DFT results

With r²SCAN+rVV10, we obtain for the etch step *WOCl2 + *Cl → WOCl3(g) (the W is an adatom, and takes Cl from the terrace) on W(110) with 3.5 Cl/nm² on the terrace (1.13 nm² surface cell) a zero-point-energy contribution to the activation barrier of 0.00 eV.
With r²SCAN+rVV10, we obtain for the reaction AsH3(g) → AsH2* + H* (dissociative adsorption) at the two atoms of one dimer (bare Si and bare Si) on clean Si(001)-2×1 with one Ga atom at the nearest top-layer site of the same type, not bonded to the site (2.36 nm² surface cell) a zero-point vibrational energy (ZPVE) correction to the barrier height, measured from the adsorbed state of -0.08 eV, a zero-point vibrational energy (ZPVE) correction to the TS energy, relative to the separated reactants of -0.01 eV, a ZPE contribution to the adsorption energy of the precursor state before reaction of 0.07 eV and a ΔZPE of reaction (separated reactants → product) of 0.07 eV.
With r²SCAN+rVV10, we obtain for the reaction SiCl3* → SiCl2* + Cl* (decomposition of an adsorbed fragment; the group's Cl moves to a surface Si atom that is two bonds from its site, and its Si atom bonds to a surface Ge atom that is two bonds from its site) at the two atoms of one dimer (Si-SiCl3 and Si-Cl) on otherwise clean Si0.5Ge0.5(001)-(2×1) coherently strained to Si (−2.0% strain) (2.36 nm² surface cell) (remark: one random arrangement of the alloy; the reference surface relaxed to a lower form) a ZPE contribution to the activation energy of -0.02 eV.
With r²SCAN+rVV10, we obtain for the reaction N-HfCl3* + N2H4 → N-HfCl2(NHNH2)* + HCl (co-reactant's ligand exchange; following N-H* + HfCl4 → N-HfCl3* + HCl; the grafted Hf is bonded to one N and three NH2 of the surface) on β-Si3N4(0001) terminated with 6.0 NH2 and 6.0 NH groups per nm² (1.50 nm² surface cell) a zero-point correction to the activation barrier (from an intermediate) of -0.13 eV, a zero-point vibrational energy (ZPVE) correction to the TS energy, relative to the separated reactants of -0.06 eV, a ZPE contribution to the adsorption energy of the precursor state before reaction of 0.06 eV and a zero-point vibrational energy (ZPVE) correction to the reaction energy between separated reactants and separated products of -0.11 eV.